Simulation summary

* m-HfO2(001), aminated, with bridging NH2 and bridging OH densities of 3.8 and 3.8 per nm² respectively, those unreacted N-H bonds that were held in place (6 per cell) around the step N-H* + SiMe3(NMe2) → N-SiMe3* + HNMe2, lateral cell size 1.1 nm²: finite-field PBEsol (remark: not checked against measurements; the product may have lower forms; each bond is taken as a local mode) summed infrared intensity of their stretches (after the step, field normal to the surface) 9 km/mol
* OH-terminated α-cristobalite SiO2(101) with 4.9 single Si-OH groups per nm², those unreacted O-H bonds that were held in place (5 per cell) around the step O-SiMe3* + GaMe3 → O-GaMe2* + SiMe4 (earlier: SiMe3(NMe2) binds at O-H and loses NMe2 as HNMe2), lateral cell size 1.6 nm²: finite-field PBEsol (remark: not checked against measurements; each bond is taken as a local mode) summed infrared intensity of their stretches (before the step, field normal to the surface) 32 km/mol
* β-Si3N4(0001) with 6.0 NH2/nm² and 6.0 NH/nm², those unreacted N-H bonds that were held in place (22 per cell) around the step N-H* + SiMe2(NMe2)2 → N-SiMe(NMe2)2* + CH4, lateral cell size 1.5 nm²: finite-field PBEsol (remark: not checked against measurements; each bond is taken as a local mode) summed infrared intensity of their stretches (before the step, field normal to the surface) 222 km/mol
* Si0.5Ge0.5(100), with OH on each dimer's Si and H on its Ge, on alternate sides of the row, those unreacted Ge-H bonds that were held in place (2 per cell) around the step O-H* + SiMe3(NMe2) → O-SiMe3* + HNMe2, 1.2 nm² cell: finite-field PBEsol (remark: not checked against measurements; one random arrangement of the alloy; each bond is taken as a local mode) summed infrared intensity of their stretches (before the step, field normal to the surface) 54 km/mol